When CdZnCs$_4$Sb$_2$H$_2$ (space group Pm) is calculated with PBEsol, the transverse speed of sound in a polycrystal is 1.247 km/s and the elastic Debye temperature is 125.9 K.
When a V$_{\mathrm{Sb}}$ (q = 0) center (next to 4 Ga) in Al$_2$Ga$_5$As$_5$Sb$_2$ (space group Cm) (42-site supercell) is calculated with LDA (remark: doubtful), the net spin moment of the cell is 0.387 μB and the largest spin moment on one atom is 0.084 μB.
We ran optB88-vdW on a V$_{\mathrm{Sb}}$ (q = 0) center in NiInSb (space group F$\bar{4}$3m) (relative to the pure elements, supercell of 24 atoms) (remark: doubtful: it includes the strain energy of another functional's geometry) and found that its formation energy is 0.92 eV.
We ran r2SCAN on Pd$_2$OCl$_2$ (space group I4$_1$/amd) and found that its calculated widest gap near the Fermi level is 1.039 eV and its calculated gap between filled and empty levels is 1.039 eV.
We ran HSE06 on the (001) facet of Hf$_2$O (space group Pnnm) (thickness t = 7.9 Å) and found that its density of states within about 0.2 eV of the Fermi level is 0.458 states/eV per atom.
We ran MGGAC on a V$_{\mathrm{Te}}$ (q = 0) center (next to 3 Ta) in TaZrS$_2$Te$_2$ (space group P3m1) (24-site supercell) and found that its density of states within about 0.4 eV of the Fermi level is 0.343 states/eV per atom.
When the (110) facet of CoMoNb$_2$ (space group P4/mmm) (thickness t = 8.9 Å) is calculated with PBEsol, the magnetic moment is 0.11 μB per atom.
When a Cu$_{\mathrm{Zn}}$ center (site 6 of 6) in Zn$_3$CdS$_2$Te$_2$ (space group Cm) (1 in every 12 substituted) is calculated with PBEsol+D3, the calculated widest gap near the Fermi level is 0.381 eV and the calculated gap between filled and empty levels is 0.000 eV.
We ran r2SCAN+D3(BJ) on a V$_{\mathrm{Al}}$ (q = 0) center (site 3 of 3) in Al$_2$ScN$_3$ (space group P$\bar{6}$m2) (48-site supercell) (remark: doubtful: the moment doesn't fit the electron count, so bands are partly filled on this k-mesh) and found that its net spin moment of the cell is 2.541 μB and its largest spin moment on one atom is 0.485 μB.
When ZrCd$_2$O$_4$ (space group P4$_3$22) is calculated with r2SCAN, the electron effective mass is 0.36 electron masses.
When CuAuNiCoN (space group Pmmm) is calculated with r2SCAN, the calculated band gap is 0.00 eV.
When the (11-20) surface of K3Na3Bi2 (space group P3m1) (5.6 Å film) is calculated with HSE06, the surface energy is 0.22 J/m².